{"formula": "hydroxylated β-Ga2O3(010) surface with 5.8 terminal and 5.8 bridging OH groups per nm²", "case": "N atom (in C9H24HfN3; bonded to 2 C and Hf; one of 3 alike) of the adsorbed product of the step O-H* + Hf(NEtMe)4 → O-Hf(NEtMe)3* + HNEtMe, surface coverage 0.73 nm⁻²", "xc": "r2SCAN ΔSCF on r2SCAN+rVV10 geometries", "remark": "its lab check passed, but had no case like this; the product may have lower forms", "N 1s binding energy (referenced to the vacuum level of the adsorbate-free surface, calibrated to one measured line) [eV]": 401.77}
{"formula": "SiH* on Ni-terminated δ-Ni2Si(100) (b < a < c)", "case": "supercell area of 1.05 nm²", "xc": "r2SCAN+rVV10//rev-vdW-DF2", "remark": "not checked against measurements", "mean reaction energy per adsorbate for forming the adlayer from SiH4(g) and H2(g), at 1.0 nm⁻² [eV]": -1.07, "mean reaction energy per adsorbate for forming the adlayer from SiH4(g) and H2(g), at 7.6 nm⁻² [eV]": -1.06, "mean reaction energy per adsorbate for forming the adlayer from SiH4(g) and H2(g), at 9.6 nm⁻² [eV]": -1.02, "mean reaction energy per adsorbate for forming the adlayer from SiH4(g) and H2(g), at 11.5 nm⁻² [eV]": -0.93}
{"formula": "model SiOCH: methylated a-SiO2, 2.8 Si-CH3 nm⁻², 1.4 OH nm⁻²", "case": "reaction O-[C3H9Si]* + HfCl4 → O-HfCl3* + [C3H9Si]Cl at a full inhibitor layer of (dimethylamino)trimethylsilane (bound by SiMe3(NMe2) + H* → SiC3H9* + C2H7N; 0.7 per nm²), 1.45 nm² surface unit cell, gas-phase pressure of 10 Pa", "xc": "transition-state theory on ωB97M-V//r2SCAN+rVV10", "remark": "not checked against measurements; one patch of a glass that a learned potential made; the slab may have a lower form; with estimated vibrations", "log10 of the first-order rate constant for reaction of the adsorbed species, in s⁻¹, at 250 °C": 1.3}
{"formula": "a 2-atom Cu cluster on Si(111), with one H on each top Si atom", "case": "lowest form found, unreacted with the surface", "xc": "PBEsol", "remark": "the same calculation in r2SCAN+rVV10 missed its lab check; an atom lies within the surface; includes the cost of raising sunken adatoms to the surface; rests on an intact structure that is metastable against reacting with the surface", "energy gain per atom on clustering of isolated adatoms (positive if clustering is favorable) [eV]": -0.39, "ΔE for detaching one adatom to infinite separation on the surface [eV]": -0.78}
{"formula": "a-Al2O3 (7.2 OH/nm²)", "case": "reaction Mo(MeCp)(CO)2(NO) → Mo(MeCp)(CO)(NO)* + CO (Mo(MeCp)(CO)2(NO) = dicarbonyl(methylcyclopentadienyl)(nitrosyl)molybdenum) at a full inhibitor layer of acetic acid (bound by AcOH + OH* → C2H3O2* + H2O; 5.4 per nm²), less one molecule per cell,, surface cell area 1.11 nm²", "xc": "ωB97M-V//r2SCAN+rVV10", "remark": "not checked against measurements; one patch of a glass that a learned potential made; the reference layer relaxed to a lower form; the slab has a lower form", "apparent barrier (transition state vs. separated reactants) [eV]": 1.78, "Ea from the adsorbed state [eV]": 2.84, "inhibitor-induced shift in transition-state energy (inhibited minus uninhibited surface, each at its best site) [eV]": 1.97, "reaction energy with the products still adsorbed, referenced to the separated reactants [eV]": 0.55, "overall reaction energy, separated reactants to separated products [eV]": 0.74}
{"formula": "an extra Mo atom in silicon-rich hydrogenated amorphous silicon nitride (SiN:H) with 13% H", "case": "charge 0, mean over cells", "xc": "r2SCAN", "remark": "the glass is a bond-switching model", "initial-state total magnetic moment for migration [Bohr magnetons]": 1, "distance from Mo to its nearest atom at the start of migration [Å]": 1.79, "host strain energy at the start of the migration path [eV]": 3.80}
{"formula": "(110) face of bare tungsten", "case": "ordered monolayer of the carboxylic acid C9H18O2 (R-COOH → RCOO* + ½ H2, R = octyl), areal density 3.54 nm⁻², 1-molecule supercell", "xc": "optB88-vdW on rev-vdW-DF2 geometries", "remark": "not checked against measurements; noisy by about 0.05 eV", "work function of the surface without the monolayer [eV]": 5.06}
{"formula": "ferroelectric lithium tantalate", "sg": "R3c", "case": "Zn_Ta", "xc": "HSE06", "remark": "the host's gap is unsure", "(+3/+2) thermodynamic transition level above the valence band edge [eV]": 0.49, "(+3/+2) thermodynamic transition level below the conduction band edge [eV]": 5.00}